Simulation summary

[TASK] O vacancy decorated with NH near the interface of amorphous HfO2 on amorphous SiO2, within non-crystalline HfO2, 1.2 Å from interface no. 1 (remark: one site in one model; a metastable level in HSE06; the passivant doesn't stay bonded at the defect; the defect moves or rebonds away from this site; includes a wider rearrangement of the stack; an unsure charge correction; the same calculation in HSE06 missed its lab check): transition level above valence band of amorphous HfO2 (+4/+3) = 1.64 eV
[TASK] interstitial-type O defect near the boundary of non-crystalline HfO2 on non-crystalline Al2O3, 5.8 Å deep in the a-HfO2 layer measured from interface 1, with bonds to 3 Hf and 1 O when charged +2, and to 4 Hf when charged -2 (remark: one site in one model; the glass itself may hold the carrier; the same calculation in HSE06 missed its lab check): transition level above valence band of amorphous HfO2 (+2/0) = 0.22 eV